Computed values

| Formula | Symmetry | Method | Isochoric specific heat capacity (298 K) [kJ/(kg K)] |
|---|---|---|---|
| Nb<sub>3</sub>O<sub>7</sub>F | Cm | r²SCAN | 0.501 |
| La<sub>2</sub>O<sub>2</sub>Te | I4/mmm | r²SCAN | 0.254 |
| Hg<sub>2</sub>SiTe<sub>4</sub> | I-4 | r2SCAN+rVV10 | 0.178 |
| post-perovskite NaZnF<sub>3</sub> | - | r²SCAN | 0.756 |
| NaCaVO<sub>4</sub> | Cmcm | r²SCAN | 0.754 |
| Mg4W2O9 | C2/c | r2SCAN+U | 0.456 |
| Sr<sub>2</sub>MnSi<sub>2</sub>O<sub>7</sub> | P-42<sub>1</sub>m | r2SCAN+U | 0.538 |
| Mg<sub>4</sub>P<sub>6</sub>N<sub>12</sub>Se | I-43m | r²SCAN | 0.632 |
| rock-salt KF | - | r²SCAN | 0.810 |
| BaCaAg2P2 | P-3m1 | r²SCAN | 0.313 |
| LiBiF6 | R-3 | r²SCAN | 0.506 |
| C2H3O7PU | P21/c, #14 | r2SCAN+rVV10 | 0.460 |
| SrNi<sub>2</sub>F<sub>8</sub> | C2 | r2SCAN+U | 0.630 |
| half-Heusler ZrRuTe | - | r²SCAN | 0.221 |
| La<sub>3</sub>YFe<sub>4</sub>O<sub>12</sub> | Pm | r2SCAN+U | 0.439 |
| Mg<sub>2</sub>MnSnO<sub>6</sub> | R3 | r2SCAN+U | 0.570 |
| ordered Ga<sub>0.5</sub>Al<sub>0.5</sub>Cl<sub>2</sub> | Pnna | r2SCAN+rVV10 | 0.572 |
| CrVF<sub>6</sub> | R-3 | r2SCAN+U | 0.737 |
| Na<sub>5</sub>Pr<sub>4</sub>Ge<sub>4</sub>O<sub>16</sub>F | I-4 | r²SCAN | 0.481 |
| Sr2Sn | Pnma | r²SCAN | 0.250 |
| Ba<sub>3</sub>Al<sub>4</sub>O<sub>9</sub> | P-1 | r²SCAN | 0.438 |
| Mg<sub>6</sub>TiO<sub>8</sub> | Fm-3m | r²SCAN | 0.855 |
| Cu<sub>2</sub>O<sub>3</sub> | Fdd2 | r²SCAN | 0.521 |
| ordered Hg<sub>0.5</sub>Zn<sub>0.5</sub>Te | R3m | r2SCAN+rVV10 | 0.186 |